Ga_Hf defect near the interface between amorphous HfO2 and the amorphous InGa3Zn2O8 beneath it, 6.1 Å into the amorphous HfO2 from interface 1, at a site bonded to 7 O | DFT-HSE06 (remark: one site in one model; a metastable level; this method missed its lab check; includes rebonding) | vertical level above valence band of amorphous InGa3Zn2O8 (charge 0 to -1) 3.47 eV | relaxation energy after the vertical transition (charge 0 to -1) 2.04 eV | mass-weighted displacement ΔQ between the charge states (0/-1) 9.8 amu^½ Å
extra C atom at an interstitial site near the amorphous Al2O3/amorphous InGa3Zn2O8 interface, 0.8 Å into the amorphous InGa3Zn2O8 from interface 2, bonded to 1 Ga + 2 O at charge +2, bonded to 1 Ga + 1 In + 1 O at charge 0 | DFT-HSE06 (remark: one site in one model; one charge is only metastable; includes a wider rearrangement of the stack; this method missed its lab check; includes rebonding) | vertical level above valence band of amorphous InGa3Zn2O8 (charge +1 to +2) 1.29 eV | relaxation energy after the vertical transition (charge +1 to +2) 2.82 eV | mass-weighted displacement ΔQ between the charge states (+2/+1) 18.2 amu^½ Å